Computed values

r2SCAN+rVV10 gives FeH4MnO4 (P2/m, No. 10) (remark: not the ground state) an electron band mass of 0.40 m_e.